Compound & Symmetry & Method & ΔE_f [eV per atom] \\
\hline
Y2ScNi2Bi5 & P-4m2 & r2SCAN+rVV10 & -0.65 \\
TaCo3CuAs4 & P21/m & r2SCAN+rVV10 & -0.25 \\